Calculated properties

A Cl atom (bonded to 3 Co of the surface) of reacted MoO2Cl2 (split into ClMoO2 (on Co) and Cl (on Co)) on clean (0001) surface of cobalt (surface coverage 1.19 nm⁻²) was studied in r2SCAN on r2SCAN+rVV10 geometries (remark: other products may be lower), where its Cl Bader charge (ground state) equals -0.53 e, its net Bader charge of the core-ionized chlorine atom, core-hole charge included equals -0.03 e and its increase in the adsorbate's Bader electron population with the core hole (an overestimate of the charge transfer) equals 0.60.